First-principles data

B2GaP2Sb (space group P3m1), at 10 GPa by r²SCAN (remark: without LO-TO splitting) => highest Γ-point phonon frequency 792 cm-1
AgBS2 (space group C2/c), -3% biaxial strain in the (001) plane by r2SCAN+rVV10 => computed band gap 1.80 eV
Cl4Cs2InNa (space group P2/m) by GGA-PBEsol => isotropic aggregate VS 1.462 km s⁻¹, ΘD (elastic) 151.7 K
GaHgInTe4 (space group I-4) by GGA-PBEsol => B0 29 GPa